Computed values

Formula & Case & Theory & Remark & Result \\
\hline
TaH2Cp2 adsorbed on Si-terminated TaSi2(10-12) & - & rev-vdW-DF2 & - & net Bader charge on the adsorbate 0.23 e; work function change on adsorption (one adsorbate per 2.04 nm²) -1.24 eV; highest harmonic wavenumber of the adsorbate 3165 cm-1 \\
0.5 ML O(3-fold hollow)/Mo(110)-(2×1) & Ti atom (in C6H18N3Ti; bonded to 3 N, and to 2 O of the surface) of the adsorbed product of the step Ti(NMe2)4 → Ti(NMe2)3* + NMe2*, coverage 0.89 per nm² & PBEsol ΔSCF on r2SCAN+rVV10 geometries & not checked against measurements; the product may have lower forms; less sure for a transition metal in a compound & core-level Ti 2p3/2 binding-energy shift (relative to Ti bonded to 4 N in gaseous Ti(NMe2)4, after adding the adsorbate-free surface's work function) 0.03 eV \\